compound; symmetry; functional; density of states within about 0.4 eV of the Fermi level [states/eV per atom]
Ta2Nb4CN5; No. 187; r2SCAN+D3(BJ); 0.275